Compound, Space group, Functional, Bulk modulus [GPa]
Mn-Ga-Al compound Mn5Ga2Al, "I4/mmm, #139", r²SCAN, 72
CsInSb4, Pnma, r2SCAN+rVV10, 24